According to HISS, Ga on Hf's site near the interface of amorphous HfO2 on amorphous In3GaZn2O8 (5.8 Å into the amorphous HfO2 from interface 1, at a site bonded to 6 O, Fermi level at the VBM of amorphous In3GaZn2O8, against α-Ga and hcp Hf) (remark: one site in one model; a hybrid's energy for a metal is a doubtful reference; not checked against measurements) has a formation energy (charge +1) of 6.09 eV, a formation energy (charge 0) of 8.08 eV and a formation energy (charge -1) of 8.80 eV.
At the HSE06 level, Si on Hf's site near the interface of monoclinic HfO2(001) on amorphous SiO2 (3.9 Å into the monoclinic HfO2 from interface 1, at a site bonded to 7 O, Fermi level at the VBM of monoclinic HfO2, against Si and hcp Hf) (remark: one site in one model; includes a wider rearrangement of the stack; a hybrid's energy for a metal is a doubtful reference; not checked against measurements) shows a formation energy (charge +2) of 0.93 eV and a formation energy (charge +1) of 2.67 eV.
At the optB88-vdW//rev-vdW-DF2 level, AlHCl(ads) on Ni₂Al₃(101̄1) with Al termination (remark: the same calculation in rev-vdW-DF2 missed its lab check) shows a formation energy (against Al(s) and HCl(g)) of -2.22 eV.
According to r2SCAN, O_i in the interfacial region of HfO₂ on Ge(001) (7.2 Å into the Ge from interface 2, the lower (001) face of Ge against HfO2, bonded to 2 Ge at charge 0, Fermi level at the VBM of Ge, against O2 molecules) (remark: one site in one model; not checked against measurements) has a formation energy (charge 0) of -1.40 eV.
At the HISS level, interstitial H near the interfaces of the Si(001)/SiO₂/HfO₂ stack (6.5 Å into the Si from interface 1, the upper (001) face of Si against SiO2, bonded to 2 Si at charge +1, bonded to 1 Si at charge -1, Fermi level at the VBM of Si, against H2 molecules) (remark: one site in one model; its depth differs with its charge; not checked against measurements) shows a formation energy (charge -1) of 2.80 eV.
At the rev-vdW-DF2 level, CH₂ on O-precovered Ru(0001) (11.8 O/nm²) (supercell area of 1.02 nm²) (remark: this method missed its lab check on clean surfaces) shows a formation energy (against CH4(g) and H2(g)) of 1.31 eV and a change in adsorption energy from the clean surface (positive if weaker) of 0.90 eV.
According to DD-PBE0, O_i defect in amorphous In-Ga oxide, cation ratio In:Ga = 1:5 (at a site where it rests at charge 0 as a peroxide ion, with O bonded to Ga at 1.87 Å, Ga at 2.12 Å, and O bonded to Ga at 1.89 Å, Fermi level at the conduction band minimum, against ½O2) (remark: a learned potential made the glass; not checked against measurements, and a related check on crystals missed; a single hole may be bound too weakly; one site in one model; includes a lasting rearrangement of the glass) has a formation energy (charge -1) of -0.58 eV.
According to r2SCAN, F_i defect in amorphous Ga-Zn oxide, cation ratio Ga:Zn = 2:1 (site where it relaxes to a fluoride ion in charge state -1, d(F–Zn) = 2.01, 2.20 Å, d(F–Ga) = 2.07 Å, EF = E_CBM, μ_F = ½E(F₂)) (remark: a learned potential made the glass; not checked against measurements; one site in one model; includes a lasting rearrangement of the glass) has a formation energy (charge -1) of -3.49 eV.
At the optB88-vdW//rev-vdW-DF2 level, COOH adsorbed on a (111) rhodium surface already carrying 1.9 ethylcyclopentadienyl ligands per square nanometer (supercell area of 1.57 nm²) (remark: the same calculation in rev-vdW-DF2 missed its lab check on clean surfaces) shows a formation energy (against H2O(g), CH4(g) and H2(g)) of 1.01 eV.
According to HSE06, H_i in the interfacial region of Si₃N₄ on Si(001) (0.4 Å deep into amorphous Si₃N₄ (interface 1), Q = +1 bonded to 1 N, Q = -1 bonded to 1 Si, Fermi level at the Si valence band maximum, with respect to H₂ molecules) (remark: one site in one model; its depth differs with its charge; not checked against measurements) has a formation energy (charge +1) of -0.39 eV.
At the optB88-vdW//rev-vdW-DF2 level, C2H5 adsorbed on Ir(111) precovered with 3.1 acac per nm² (1.61 nm² cell, acac: acetylacetonate) (remark: the same calculation in rev-vdW-DF2 missed its lab check on clean surfaces; the layer rearranges into a higher form than its reference, and a lower one may exist; the layer has a lower arrangement that the search missed; the search may have missed a lower arrangement of the layer) shows a formation energy (against CH4(g) and H2(g)) of 1.49 eV.
At the r2SCAN+rVV10//rev-vdW-DF2 level, SiHI₂ on Co/Si-terminated CoSi(100) with 1.3 iPr-amd nm⁻² preadsorbed (1.56 nm² cell, iPr-amd: N,N'-diisopropylacetamidinate) (remark: the same calculation in rev-vdW-DF2 missed its lab check on clean surfaces; a bond is so stretched that an adsorbate may be little more than its pieces; the slab's lower magnetic state isn't used) shows a formation energy (against HI(g), SiH4(g) and H2(g)) of -4.00 eV.